First-principles data

With r2SCAN, we obtain for hafnium(IV) oxide (HfO$_{2}$) [P2$_{1}$/c, monoclinic] (monoclinic baddeleyite phase, a < b < c, β = 100°, strained along the (100) normal, all other strain components zero) (remark: past the first instability in r2SCAN) an in-plane normal stress (along [010], at the highest stress, positive in tension) of 10.8 GPa, an in-plane normal stress (perpendicular to [010] in the plane, at the highest stress, positive in tension) of 5.25 GPa, a shortest Hf-O distance (among the unstrained crystal's neighbours, at the highest stress) of 2.06 Å, a longest Hf-O distance (among the unstrained crystal's neighbours, at the highest stress) of 2.52 Å, a shortest O-O distance (among the unstrained crystal's neighbours, at the highest stress) of 2.57 Å and a longest O-O distance (among the unstrained crystal's neighbours, at the highest stress) of 2.66 Å.

With rev-vdW-DF2, we obtain for the Cl_Se–V_Se complex with the vacancy across the layer in free-standing monolayer 2H-WSe$_{2}$ (remark: such values missed their lab check) a transition level above valence band (+1/0) of 0.56 eV, a transition level below conduction band (+1/0) of 1.04 eV, a transition level relative to the vacuum level (+1/0) of -4.76 eV, a transition level above valence band (0/-1) of 1.40 eV, a transition level below conduction band (0/-1) of 0.20 eV and a transition level relative to the vacuum level (0/-1) of -3.92 eV.